First-principles data

Zr2Si6C5Ge3 (space group P3m1)
functional: rev-vdW-DF2
density of states within about 0.4 eV of the Fermi level: 0.246 states/eV per atom